Simulation summary

* Al20 Mg2 Sc1 (#65), interstitial H: r2SCAN H–host binding energy for a single guest atom 0.06 eV, ΔV on adding one H atom -0.8 Å^3, change in total magnetization of the cell upon insertion of one H atom 0.00 μB
* Pb1 Rh2 Th2 (#127): r2SCAN crystallographic density D_x 12.50 g cm⁻³, decomposition energy (negative if stable) -29 meV per atom, crystal binding energy relative to isolated atoms 5.99 eV/atom, electronic density of states at the Fermi level N(E_F) 0.61 per eV per atom
* Cs2HfS3 (Cmcm): HSE06 theoretical E_gap 3.00 eV
* CuI with 25% CuBr, doped with 10^18 cm⁻³ Li, grown at 350 °C with anion share 1: VASP (PBEsol with hybrid band edges) log10 of the hole concentration in cm⁻³ 19.11, acceptor energy level 0.172 eV
* Ir3Ru/Ru(0001), 160 °C, 10000 Pa: RPBE minimum energy change for swapping with a second-layer atom 0.26 eV, barrier for the reaction of atomic oxygen with atomic hydrogen 1.12 eV
* O9 S2 U1 (#2), (110) face: HSE06, with the vacuum from r2SCAN+rVV10 E_vac − E_VBM (HSE06) 9.99 eV, EA (HSE06, most stable surface) 5.25 eV
* doped Al2AsSb layer (d = 0.96 µm, N = 1·10¹⁵ cm⁻³): golden-rule ionisation rates on PBE orbitals with energies matched to HSE06 electron ionization threshold E_th 3.05 eV
* La1 O7 Rb1 V2 (#194): r2SCAN magnetization M 0.00 μB/atom
* ordered Zr0.5Ti0.5Pd (#59): r2SCAN atomic volume 17.5 Å³/atom
* HfO2: monoclinic HfO2 with 1 N and 1 O added, in charge state −1, structure b38f01: our DFT code (PBEsol) net change in energy since the start -0.91 eV
* P4 Rh6 Tm1 (#174): r2SCAN atomic volume 14.2 Å³/atom
* Br1 I7 K4 Rb4 (#215): r2SCAN+rVV10 magnetization M 0.00 μB/atom